First-principles data

Task: estimate the r2SCAN+rVV10 result for the band of the bend of OH bonded to two Hf and Mo (the higher in wavenumber of 2 such; one mode per cell) at the reacting site before the step O-H* + O-MoO2Cl* → (O)2MoO2* + HCl (earlier: MoO2Cl2 binds at O-H and loses Cl as HCl) on hydroxylated m-HfO<sub>2</sub>(001) surface at a bridging OH coverage of 7.6 nm⁻² (A<sub>cell</sub> = 1.1 nm²).
Answer: share of the named motion in the band 78 %

Q: What does rev-vdW-DF2 give for the band of the Hf-Cl stretch of Cl bonded to Hf (2 modes per cell) at the reacting site after the step O-H* + HfCl4 → O-HfCl3* + HCl on α-cristobalite SiO2(101) with 2.4 OSiMe3 and 2.4 OH per nm² (1.6 nm² cell) (remark: such values missed their lab check in r2SCAN+rVV10; one of several forms of this termination; the product may have lower forms; less sure, as it couples to atoms that were held)?
A: The harmonic wavenumber (intensity-weighted mean) is 377 cm-1.